Mn substituting for Cr in CrAl (Fd-3m) (1 in 16) was studied in PBEsol+DMFT, where its largest long-lived d-shell local moment in the paramagnetic state equals 0.707 Bohr magnetons and its largest equal-time local magnetic moment of any d shell equals 2.268 Bohr magnetons. Within rev-vdW-DF2, a nanosheet of Ge$_2$O$_3$ (R-3) (1 layer thick) is found to have a conduction-band effective mass of 0.65 m_0. Within r²SCAN+D3(BJ), Ti$_5$In (Amm2) is found to have a ΔE$_f$ of -0.07 eV per atom. Ta$_7$Ni$_6$ (R-3m) was studied in EAM (force field), where its elastic constant C$_{44}$ equals 21.84 GPa, its Poisson's ratio (Hill) equals 0.375, its longitudinal wave velocity of the polycrystalline aggregate equals 3.747 km/s, its aggregate shear-wave velocity V$_S$ equals 1.676 km/s and its Θ$_D$ (elastic) equals 232.2 K. The point defect V$_{Zn}^{×}$ (next to 4 Ir and 8 Zn) in Ir$_2$CuZn$_5$ (I4/mmm) (pure-element reservoirs, 32-atom supercell) was studied in HSE06 (remark: doubtful: it includes the strain energy of another functional's geometry), where its E$_f$ equals 0.94 eV. Within r²SCAN+D3(BJ)-ATM, the point defect Br$_{S}$ (site 2 of 3) in Cd$_3$HgS$_3$Te (Pmm2) (substitution level 1/12) is found to have a calculated largest gap near E$_F$ of 0.496 eV and a calculated HOMO-LUMO energy gap ΔE$_{HL}$ of 0.000 eV. Within r²SCAN, a SrAg$_2$GaGe(100) slab (I4mm) (slab thickness = 4.5 Å) is found to have a density of electronic states g(E) within roughly 0.2 eV on either side of the Fermi level of 0.455 states/eV per atom. Within r²SCAN, VSb$_3$Se$_8$ (R-3m) (remark: doubtful: it includes the strain energy of another functional's geometry) is found to have a ΔE$_f$ of -0.38 eV per atom.